DFT results

hcp Re (P63/mmc) (+0.8% uniaxial strain along [1-100]) was studied in EAM (force field), where its elastic strain energy equals 1.294 meV per atom and its uniaxial stress (tension positive) equals 3.540 GPa.
Within DFT-PBE, rorisite (CaFCl) (remark: doubtful) is found to have a hole effective mass m_h* harmonically averaged over directions of 5.711 m_0.
AlSc4N5 (C2/m, #12) was studied in SevenNet-l3i5+D3(BJ) (machine-learned potential), where its bulk modulus B_0 equals 213 GPa.
A sheet of magnesium iodide (uniaxial strain of +1.6% in the sheet plane, transverse to the shortest primitive vector) was studied in MS2, where its lowest ω_opt(Γ) (< 0 if imaginary) equals 61.21 cm⁻¹.
Within PET-OMat-S (machine-learned potential), MgCu2-type SrAl2 (Fd-3m) is found to have a longitudinal sound velocity v_l (polycrystalline) of 5.710 km/s, an isotropic aggregate V_S of 3.693 km/s and a θ_D from elastic constants of 420.2 K.
Experiment gives NaI (Fm-3m) a formation enthalpy of -288 kJ/mol (298 K). B1 sodium iodide was studied in RPBE (remark: doubtful: the reference from which the result counts may be unsound), where its formation enthalpy equals -1.5 eV atom⁻¹.
HgCdSeTe (R3m, #160) was studied in DFT-r2SCAN, where its average volume per atom equals 32 Å³ per atom.
Within PET-MAD-S 1.6 (machine-learned potential), beta-Zr2N2S (shear strain of +0.75% between the [1-100] and [11-20] directions) is found to have an elastic strain energy of 0.096 meV per atom and a shear component of the stress tensor of 0.320 GPa.
dicalcium germanide (P6_3/mmc, #194) was studied in DFT-PBEsol, where its formation enthalpy equals -0.6 eV atom⁻¹.
NiCoRu2 (Pmmm, #47) was studied in DFT-r2SCAN, where its DOS near E_F (about ±0.2 eV) equals 1.128 states/eV per atom, its average v_F equals 3.452 10⁵ m/s, its spin polarisation near the Fermi level equals -9.28 % and its maximum site-projected spin moment equals 1.657 Bohr magnetons.
Within HSE06@PBE, Zr2SrCaO6 (Amm2, #38) is found to have a theoretical E_g of 5.5 eV.
Within revPBE, Ti6HfN7 (C2/m, #12) (remark: doubtful: it includes the strain energy of another functional's geometry) is found to have a formation enthalpy of -1.8 eV atom⁻¹.